DFT results

Task: estimate the DFT-HSE06 result for AgGaSTe (Pna2_1, no. 33).
Answer: calculated minimum vertical gap between the valence and conduction bands 1.65 eV

Q: What does DFT-r2SCAN give for AlGaO3 (R3c, no. 161)?
A: The volumetric mass density is 5.32 g/cm^3, the signed distance to the hull of all other phases (positive above) is 15 meV atom⁻¹ and the E_coh is 5.67 eV per atom.

Task: estimate the r2SCAN+U result for PtWO4 (Cmmm).
Answer: total magnetic moment per atom 0.00 Bohr magnetons per atom

Task: estimate the DFT-HSE06 result for MgO11Sb4 (C2, no. 5).
Answer: calculated band-gap energy 2.17 eV

Q: What does DFT-r2SCAN give for the (212) surface of MnNi2Pt (P4/mmm)?
A: The vacuum work function is 4.49 eV.

Q: What does HSE06, on the structure from r2SCAN+rVV10, of the electrons alone, at long wavelengths give for altaite (lead telluride)?
A: The n (HSE06) is 4.686 and the Δn (HSE06) is 0.000.
Measurements on PbTe (Fm-3m) find a refractive index of 5.48 (at 18520 nm).

Task: estimate the DFT-r2SCAN result for Dy2Pt2Pb (P4/mbm).
Answer: ρ_ph(300 K) along the best-conducting direction (r2SCAN) 16.99 μΩ cm, resistivity ratio of the least conductive to the most conductive direction at the r2SCAN level 1.71, phonon-limited resistivity at 77 K from the Ziman formula (r2SCAN) 5.23 μΩ cm, temperature coefficient of the phonon-limited resistivity at 300 K in r2SCAN 0.341 % per K, electron mean free time in the Drude model at 300 K 9.2 fs and unscreened plasma frequency ω_p from the r²SCAN functional 4.75 eV

Q: What does DFT-r2SCAN give for BPt2 (P4_2/mnm, no. 136)?
A: The volumetric mass density is 16.60 g/cm^3, the signed distance to the hull of all other phases (positive above) is 76 meV atom⁻¹, the E_coh is 6.06 eV per atom and the density of states at the Fermi level is 0.30 per eV per atom.

Task: estimate the DFT-r2SCAN result for ordered Hf0.75Zr0.25O2 (P-42m, no. 111).
Answer: volume per atom 11.2 Å³ per atom

Task: estimate the DFT-r2SCAN result for GeIn7O12 (R-3, no. 148).
Answer: total magnetic moment per atom 0.00 Bohr magnetons per atom

Task: estimate the DFT-r2SCAN result for Al2Ru (I4/mmm, no. 139).
Answer: G-modulus 139 GPa and E-modulus 333 GPa

Q: What does G0W0@HSE06, with spin-orbit coupling where it matters, at 300 K give for Ba2BiAlO6 (Fm-3m) (start: HSE06, carriers: electrons)?
A: The G0W0 electron density-of-states effective mass is 0.20 mₑ.

Q: What does DFT-r2SCAN give for AlCa3Pd3 (Cmcm, no. 63)?
A: The total magnetic moment per atom is 0.00 Bohr magnetons per atom.

Task: estimate the DFT-r2SCAN result for a (110)-oriented surface of calcium metaniobate (Pbcn, no. 60).
Answer: surface energy γ 1.01 J m-2

Task: estimate the DFT-HSE06 result for rubidium bismuth molybdate (P-3m1, no. 164).
Answer: calculated band-gap energy 4.63 eV

Task: estimate the DFT-r2SCAN result for a (010)-oriented surface of CoZn (C222_1, no. 20).
Answer: surface energy γ 1.83 J m-2